Simulation summary

Within SCAN, Ni3Au2Zn3 in P-4m2 (remark: doubtful: it includes the strain energy of another functional's geometry) is found to have a formation energy of -0.16 eV per atom. Within DFT-r2SCAN, Pd substituting for Nb in fergusonite LaNbO4 in C2/c (1 in 4) is found to have a net spin moment of the cell of 1 μB and a largest spin moment on one atom of 0.312 μB. A neutral Sb vacancy in TiMn2Sb in Fm-3m (32-atom cell) was studied in BEEF-vdW (remark: doubtful), where its density of states within about 0.4 eV of the Fermi level equals 0.757 states/eV per atom, its spin polarisation near the Fermi level equals -30.17 %, its net spin moment of the cell equals 36.9 μB and its largest spin moment on one atom equals 3.132 μB. Within r2SCAN+SOC, a tin substitutional on iridium in Hf2ZrIrN in Cmcm (site fraction 1/6) is found to have a substitution energy of 1.92 eV.